First-principles data

| Crystal | Space group | Case | Theory | Remark | Result | experimental value |
|---|---|---|---|---|---|---|
| trigonal CsF₆GaHg | P312 | - | HSE06+BSE | - | exciton binding energy (lowest direct state) 2.066 eV; photon energy of the first optically allowed exciton resonance 3.791 eV; RI at 589 nm (incl. excitons) 1.569 | - |
| orthorhombic ClF₃Sn | Cmcm | at 4 GPa | HSE06+BSE | - | exciton binding energy (lowest direct state) 1.162 eV; photon energy of the first optically allowed exciton resonance 2.752 eV; RI at 589 nm (incl. excitons) 1.795 | - |
| tetragonal CS₂ | P4₂/mnm | at 0.5 GPa | HSE06+BSE | - | exciton binding energy (lowest direct state) 1.880 eV; photon energy of the first optically allowed exciton resonance 1.929 eV | - |
| downeyite (O₂Se) | - | - | HSE06+BSE | - | exciton binding energy (lowest direct state) 1.128 eV; photon energy of the first optically allowed exciton resonance 4.368 eV; RI at 589 nm (incl. excitons) 2.134 | refractive index 1.76 (at 589 nm) |
| tetragonal AsCCl | I4mm | - | HSE06+BSE | - | exciton binding energy (lowest direct state) 3.396 eV; photon energy of the first optically allowed exciton resonance 3.180 eV | - |
| monoclinic O₆V₂Zn | C2 | - | HSE06+BSE | - | exciton binding energy (lowest direct state) 1.220 eV; photon energy of the first optically allowed exciton resonance 3.012 eV; strong optical absorption onset E_onset at 10 μm⁻¹ 3.399 eV; optical reflectance for 589 nm light 14.68 %; index of refraction at 589 nm 2.242 | - |
| monoclinic C₄H₈N₂O₄ | C2/m | at 4 GPa | HSE06+BSE | - | exciton binding energy (lowest direct state) 2.464 eV; photon energy of the first optically allowed exciton resonance 3.833 eV | - |
| orthorhombic Br₃Rb₂Tl | Immm | - | HSE06+BSE | - | exciton binding energy (lowest direct state) 1.014 eV; photon energy of the first optically allowed exciton resonance 3.595 eV; RI at 589 nm (incl. excitons) 2.096 | - |
| hexagonal Cl₂FLa | P6₃/mmc | +1.6% biaxial strain in the (0001) plane, other dimensions held | HSE06+BSE | doubtful | exciton binding energy (lowest direct state) 1.449 eV; photon energy of the first optically allowed exciton resonance 4.736 eV; RI at 589 nm (incl. excitons) 1.830 | - |
| ZnO2 | Pa-3 | -3% uniaxial strain along [111] | HSE06+BSE | - | exciton binding energy (lowest direct state) 1.115 eV; photon energy of the first optically allowed exciton resonance 3.521 eV; RI at 589 nm (incl. excitons) 1.910 | - |
| rhombohedral B₄CCl₆O | R3m | at 1 GPa | HSE06+BSE | - | exciton binding energy (lowest direct state) 2.173 eV; RI at 589 nm (incl. excitons) 1.897 | - |
| monoclinic Br₄LiY | P2/m | - | HSE06+BSE | - | exciton binding energy (lowest direct state) 0.804 eV; RI at 589 nm (incl. excitons) 2.024 | - |